monoclinic zirconia, Nb$_\text{Zr}$-V$_\text{O}$ associate, charge -1, spin 1, on the O site with 4 Zr at a mean 2.21 Å, about C1 symmetry, nucleus: Nb with 6 O at 2.12 to 2.27 Å, part of the defect and with the most spin by DD-PBE0 on HSE06 geometries (remark: not checked against measurements) → ⁹³Nb NQCC -27.7 MHz
monoclinic hafnium oxide [#14], Nb$_\text{Hf}$-Y$_\text{Hf}$ associate, charge -1, spin 1/2, about C1 symmetry, nucleus: Nb with 7 O at 2.00 to 2.26 Å, part of the defect and with the most spin by PBEsol on HSE06 geometries (remark: not checked against measurements) → ⁹³Nb NQCC -105 MHz
sapphire (alumina), point defect Nb$_\text{Al}$, charge +1, spin 1/2, about C1 symmetry, nucleus: Nb with 6 O at 1.90 to 2.09 Å, part of the defect and with the most spin by PBEsol on HSE06 geometries (remark: not checked against measurements) → ⁹³Nb NQCC -90.5 MHz
zinc-blende SiGe, point defect Nb$_\text{Si}$, an ordered alloy, charge -1, spin 1, about Td symmetry, nucleus: Nb with 4 Ge at 2.53 Å, part of the defect and with the most spin by hybrid DFT (HSE06) (remark: not checked against measurements) → ⁹³Nb NQCC 0.00 MHz